Computed values

crystal; space group; functional; reciprocal of the direction-averaged inverse hole effective mass [m_e]
Be1 S5 Zn4; R3m, rhombohedral; r2SCAN; 0.459